Calculations on Fe7Al2 (P-3m1) with r2SCAN yield a cell volume per atom of 12 A^3/atom.
With PBEsol0, we obtain for Zn3S2Te (#156) a calculated direct gap Eg,dir of 1.835 eV.
Calculations on Sn3Cu2In (P-6m2) (on the lattice of Ag3Cu2In) with r2SCAN yield a calculated Eg of 0.0 eV.
Calculations on TaW2Nb (C2/m) with PBEsol+DMFT yield a highest long-lived on-site d-electron moment in the paramagnetic (PM) phase of 0.080 μB, a largest instantaneous d-electron local moment of 1.707 μB and a m*/m_band of 1.024.
Calculations on Na2TeCl2Br4 (#87) with PBEsol yield an E_f of -1.1 eV/atom.
Calculations on MgRuAl (Pmmm) with optB86b-vdW yield a density of states within about 0.4 eV of the Fermi energy of 0.513 states/eV per atom, a spin polarisation near the Fermi level of -2.60 % and a largest single-site spin moment (m_max) of 0.225 μB.
Calculations on Pt3Ag2Cu (#164) (uniaxially strained by +1% along [11-20]) with HSE12s yield a calculated Eg of 0.0 eV.
With PBEsol, we obtain for PbNb2O6 (#12) a compression modulus of 95 GPa.
With SG4, we obtain for Cd3HgSe2STe (#8) a cell volume per atom of 29 A^3/atom.
With r2SCAN+rVV10, we obtain for Sn3O4 (#14) (+3.6% (100) biaxial strain) a longest center-to-vertex distance in the O coordination polyhedron of 2.135 Å and an out-of-plane strain ε⊥ for the (100) orientation of -2.189 %.
Calculations on Mg2ScZrAu2Cu2 (P-4m2) (on the lattice of Mg2ScZrAu2Ag2) with r2SCAN yield a bulk resistivity at room temperature of 37 uOhm cm.
Calculations on SiC (P-6m2) (at 4 GPa) with r2SCAN+rVV10 yield a volume strain εV of -9.404 %.
Calculations on MgZr2Zn (P4mm) with MACE-MPA-0 (machine-learned potential) yield a compression modulus of 66 GPa.
Calculations on O (Cmcm) with DD-r2SCANH yield a calculated direct gap Eg,dir of 2.365 eV.
Calculations on LuHBr2 (P63/mmc) with MACE-MPA-0 (machine-learned potential) (remark: doubtful: it includes the strain energy of another functional's geometry) yield an E_f of -1.7 eV/atom.
Calculations on Ga3AlAs4 (Pmm2) with r2SCAN yield an E_f of -0.5 eV/atom.
Calculations on HfMoB2 (#38) with optB88-vdW yield an E_f of -0.8 eV/atom.
Calculations on Au2Cu (#139) with r2SCAN yield an e-ph resistivity at 300 K (I ∥ ab) of 3.398 uOhm cm, a c-axis resistivity due to electron-phonon scattering at 300 K of 3.959 uOhm cm, a total EPC strength λ of 0.220 and a conduction-electron mean free path at 300 K of 26.37 nm.
Calculations on CsAgSe (#129) with HSE06 yield a crystallographic density Dx of 5.667 g cm⁻³, a mean nearest-neighbour (NN) spacing of 3.075 Å, a unit cell dimension a of 4.743 Å, a cell length c of 8.329 Å and a mean distance d_avg of the 9 nearest atoms from the Cs site of 3.673 Å.
With r2SCAN, we obtain for BaSr2V2O8 (#160) (remark: doubtful: the cell and its end members may not have kept one structure) an excess enthalpy over a mechanical mixture of R-3m Ba3V2O8 and R-3m Sr3V2O8 of 18.47 meV atom⁻¹.
With PBEsol, we obtain for Cs2SnCl2I2 (#139) (+0.8% (100) biaxial strain) a cell volume per atom of 42 A^3/atom.
Calculations on Pb2ZnO2Br2 (C2/m) with LDA yield an effective mass of electrons of 0.37 mₑ.
With HSE06, we obtain for Ca2SnGeTe4 (#10) a mean distance d_avg of the 6 nearest atoms from the Te site of 3.154 Å.
Calculations on MgSnO3 (#11) (uniaxially strained by -1.6% along [010]) with PET-OMat-S (machine-learned potential) (remark: without LO-TO splitting) yield an ω_max(Γ) of 682 cm-1.